formula; system; theory; remark; result
wurtzite ZnO with Li on 4.17% of the cation sites and compensating vacancies on 2.08% of the O sites; stress-free, one quasi-random Zn46Li2O47 cell, single domain; DFT-PBEsol; the same calculation in r2SCAN+rVV10 missed its lab check; "d33 12.5 pm/V; d31 -6.2 pm/V; d15 -14.1 pm/V; d33,f (clamped film, along c) 6.14 pm/V"
w-Zn₀.₆₇Mg₀.₃₃O:Ca with Ca at 16.7% of cation sites; stress-free, one quasi-random Zn24Mg16Ca8O48 cell, single domain; DFT-PBEsol; the same calculation in r2SCAN+rVV10 missed its lab check; "d33 33.4 pm/V; d31 -13.7 pm/V; d15 -10.5 pm/V; d33,f (clamped film, along c) 13.17 pm/V"
wurtzite-structure GaN containing 8.33 at.% strontium and 8.33 at.% tin relative to total cations; stress-free, one quasi-random Ga40Sr4Sn4N48 cell, single domain; DFT (LDA); the same calculation in r2SCAN+rVV10 missed its lab check; "d33 3.9 pm/V; d31 -2.0 pm/V; d15 -4.9 pm/V; d33,f (clamped film, along c) 2.60 pm/V"
w-AlN:Fe with Fe at 25% of cation sites; stress-free, one quasi-random Al36Fe12N48 cell, single domain; DFT-r2SCAN; "the same calculation in r2SCAN+rVV10 missed its lab check; an electronic state is unsure"; "d33 5.5 pm/V; d31 -2.3 pm/V; d15 -2.2 pm/V; d33,f (clamped film, along c) 3.89 pm/V"
ZrO₂:(Al,Cl) in the polar Pca2₁ phase, 3.12% cation-site Al and 1.56% anion-site Cl; stress-free, one quasi-random Zr31AlO63Cl cell, single domain, axis 1 the long one and 3 along the polarization as counted from fluorite; DFT-r2SCAN; not checked against measurements; "d33 -2.2 pm/V; d31 -6.0 pm/V; d32 -3.0 pm/V; d15 -5.8 pm/V; d24 8.0 pm/V; d33,f (clamped film, along c) -4.56 pm/V"
wurtzite Zn₀.₆₇Mg₀.₃₃O doped with Sc (8.33% of cation sites), charge-compensated by cation vacancies (4.17% of cation sites); stress-free, one quasi-random Zn26Mg16Sc4O48 cell, single domain; DFT-r2SCAN; "the same calculation in r2SCAN+rVV10 missed its lab check; uncertain, as one strain is very soft; functionals disagree widely"; d33 43.8 pm/V
HfO₂:(Y,H) in the polar Pca2₁ phase, 3.12% cation-site Y and 1.56% anion-site H; stress-free, one quasi-random Hf31YO63H cell, single domain, axis 1 the long one and 3 along the polarization as counted from fluorite; r2SCAN+rVV10; not checked against measurements; "d33 -2.1 pm/V; d31 -2.4 pm/V; d32 -1.9 pm/V; d15 -2.2 pm/V; d24 6.3 pm/V; d33,f (clamped film, along c) -3.42 pm/V"
wurtzite-structure GaN containing 4.17 at.% lithium and 4.17 at.% tantalum relative to total cations; stress-free, one quasi-random Ga44Li2Ta2N48 cell, single domain; DFT (LDA); the same calculation in r2SCAN+rVV10 missed its lab check; "d33 3.4 pm/V; d31 -1.7 pm/V; d15 -3.4 pm/V; d33,f (clamped film, along c) 2.50 pm/V"
HfO₂:(Y,H) in the polar Pca2₁ phase, 6.25% cation-site Y and 3.12% anion-site H; stress-free, one quasi-random Hf30Y2O62H2 cell, single domain, axis 1 the long one and 3 along the polarization as counted from fluorite; DFT-r2SCAN; not checked against measurements; "d33 -1.6 pm/V; d31 -3.4 pm/V; d32 -1.8 pm/V; d15 -3.0 pm/V; d24 6.2 pm/V; d33,f (clamped film, along c) -3.09 pm/V"
polar Pca2₁ phase of Hf₀.₅Zr₀.₅O₂ with 3.12 cat.% Sr and 3.12 cat.% W; stress-free, one quasi-random Hf15Zr15SrWO64 cell, single domain, axis 1 the long one and 3 along the polarization as counted from fluorite; DFT (LDA); not checked against measurements; "d33 -3.3 pm/V; d31 -2.2 pm/V; d32 -2.0 pm/V; d15 -2.1 pm/V; d24 8.7 pm/V; d33,f (clamped film, along c) -4.72 pm/V"
wurtzite Zn₀.₆₇Mg₀.₃₃O with 4.17% of the anions replaced by Se; stress-free, one quasi-random Zn32Mg16O46Se2 cell, single domain; DFT-r2SCAN; the same calculation in r2SCAN+rVV10 missed its lab check; "d33 14.8 pm/V; d31 -6.7 pm/V; d15 -10.3 pm/V; d33,f (clamped film, along c) 7.64 pm/V"
polar orthorhombic (Pca21) ZrO₂ with Tb on 12.5% of the cation sites and compensating vacancies on 3.12% of the O sites; stress-free, one quasi-random Zr28Tb4O62 cell, single domain, axis 1 the long one and 3 along the polarization as counted from fluorite; DFT-PBEsol; "not checked against measurements; a more distorted form of the stress-free polar phase is lower"; "d33 -2.3 pm/V; d31 1.4 pm/V; d32 -2.9 pm/V; d15 0.4 pm/V; d24 12.9 pm/V; d33,f (clamped film, along c) -2.84 pm/V"
ZrO₂:(La,H) in the polar Pca2₁ phase, 3.12% cation-site La and 1.56% anion-site H; stress-free, one quasi-random Zr31LaO63H cell, single domain, axis 1 the long one and 3 along the polarization as counted from fluorite; r2SCAN+rVV10; not checked against measurements; "d33 -2.8 pm/V; d31 -2.7 pm/V; d32 -3.0 pm/V; d15 -3.1 pm/V; d24 7.9 pm/V; d33,f (clamped film, along c) -4.59 pm/V"